Within r²SCAN, the lanthanum aluminum lutetium oxide La<sub>2</sub>AlLuO<sub>6</sub> (space group Pm, No. 6) (+1% uniaxial strain parallel to [001]) is found to have an electron band mass of 0.55 m0.
Ti3V3C4 (space group P3m1) was studied in PBEsol, where its enthalpy of formation equals -0.58 eV/atom.
Within mTASK, LaAlP<sub>2</sub>O<sub>6</sub> (space group R-3m, No. 166) (at 15 GPa) is found to have a computed band-gap energy of 4.41 eV.
the silver tin thallium sulfide AgSnTlS<sub>3</sub> (space group Cmcm, No. 63) (-1.6% isotropic strain within the (001) plane) was studied in PBEsol, where its V/N equals 22.0 Å³ per atom.
the bismuth lanthanum aluminum oxide Bi<sub>2</sub>LaAlO<sub>6</sub> (space group P4/mmm, No. 123) was studied in vdW-DF2, where its DOS near E<sub>F</sub> (about ±0.2 eV) equals 0.078 states/eV per atom.
the cesium gold selenide CsAuSe<sub>2</sub> (space group P4/mbm, No. 127) (at 0.5 GPa) was studied in PBEsol, where its V/N equals 30.9 Å³ per atom.
NaCd2GaO4 (space group I-42m) was studied in PBEsol, where its reciprocal of the direction-averaged inverse hole effective mass equals 0.584 m0, its G<sub>VRH</sub> equals 20.93 GPa, its polycrystalline Young's modulus (Hill) equals 57.86 GPa, its C<sub>11</sub> equals 132.0 GPa and its C<sub>12</sub> equals 78.27 GPa.
the lanthanum gold mercury silicide La<sub>2</sub>AuHgSi<sub>2</sub> (space group P-6m2, No. 187) was studied in r²SCAN, where its DOS near E<sub>F</sub> (about ±0.2 eV) equals 0.647 states/eV per atom.
the hafnium ruthenium palladium arsenide Hf<sub>2</sub>RuPdAs<sub>2</sub> (space group I-42d, No. 122) was studied in LDA, where its computed E<sub>g</sub> (direct) equals 0.180 eV.
Within r²SCAN, Be2Ge2P3Sb (space group C2) (on the lattice of Be2Ge2P3As) is found to have a θ<sub>D</sub>^el of 491.0 K.
trigonal Ti₂SiCrC₄ (space group P3m1) was studied in PBEsol (remark: without LO-TO splitting), where its maximum zone-center phonon frequency (no LO-TO splitting) equals 747 cm⁻¹.
Within LDA, MnCdS2 (space group P-4m2) (on the lattice of MnCoS2) is found to have a DOS near E<sub>F</sub> (about ±0.2 eV) of 0.911 states/eV per atom, an average band velocity magnitude at E<sub>F</sub> of 2.298 10⁵ m/s, a DOS spin polarization near E<sub>F</sub> of -30.39 % and a maximum site-projected spin moment of 3.060 μB.
intermetallic NiAl<sub>3</sub> (space group Pmmm, No. 47) was studied in WC, where its DOS near E<sub>F</sub> (about ±0.2 eV) equals 0.405 states/eV per atom and its average band velocity magnitude at E<sub>F</sub> equals 7.288 10⁵ m/s.
Within HSE06, NaGaCl3Br (space group Cc) is found to have a computed band-gap energy of 5.15 eV.
Within AM05, the lanthanum yttrium silver oxide LaY<sub>3</sub>Ag<sub>4</sub>O<sub>4</sub> (space group I4mm, No. 107) (+2% isotropic strain within the (100) plane) is found to have a computed band-gap energy of 0.00 eV.
Within r2SCAN+D3(BJ), the niobium tin sulfide Nb<sub>2</sub>Sn<sub>3</sub>S<sub>10</sub> (space group C2/m, No. 12) (shear strain of +3% between the [010] and [100] directions) is found to have an energy relative to the unstrained structure of 1.484 meV/atom and a shear stress component of 1.282 GPa.
Within optPBE-vdW, In<sub>2</sub>Ga<sub>3</sub>As<sub>3</sub>Sb<sub>2</sub> (space group R3m, No. 160) is found to have a V/N of 29.0 Å³ per atom.
the calcium molybdenum tungsten oxide Ca<sub>6</sub>MoWO<sub>12</sub> (space group R-3, No. 148) (+1% uniaxial strain parallel to [11-20]) was studied in r²SCAN (remark: doubtful), where its electron band mass equals 4.50 m0.
Ag<sub>2</sub>NiSiTe<sub>4</sub> (space group I-42m, No. 121) was studied in PBEsol, where its V/N equals 27.2 Å³ per atom.
Sn<sub>4</sub>GeS<sub>4</sub>Se<sub>6</sub> (space group P3m1, No. 156) (+1.2% uniaxial strain parallel to [0001]) was studied in HSE06+D3, where its computed E<sub>g</sub> (direct) equals 1.101 eV, its energy relative to the unstrained structure equals 0.104 meV/atom and its applied uniaxial stress (σ > 0 for tension) equals 0.191 GPa.
the magnesium lanthanum carbide MgLa<sub>2</sub>C<sub>2</sub> (space group I4/mmm, No. 139) was studied in PBEsol, where its optical reflectance for 589 nm light equals 42.48 %, its optical constant n at 589 nm equals 2.371, its extinction coefficient k at 589 nm equals 2.263, its optical constant n at 193 nm equals 1.688 and its extinction coefficient k at 193 nm equals 1.394.
Within HSE06, the lithium silver chromium oxide LiAgCrO<sub>4</sub> (space group I-4, No. 82) (+2.4% uniaxial strain parallel to [001]) is found to have an absorption edge at α = 10 μm⁻¹ of 3.502 eV, an optical reflectance for 589 nm light of 11.40 %, an optical constant n at 589 nm of 2.020, an extinction coefficient k at 589 nm of 0.000, an optical constant n at 193 nm of 1.935 and an extinction coefficient k at 193 nm of 0.693.
Within PET-OMat-S (machine-learned potential), the zinc nitride Zn<sub>2</sub>N (space group P4<sub>2</sub>/mnm, No. 136) is found to have a lowest optical phonon frequency at Γ (imaginary shown as negative) of 43.55 cm⁻¹.
Within PET-OMat-S (machine-learned potential), TiRuAs (space group P-62m) is found to have a bulk modulus B<sub>0</sub> of 187 GPa.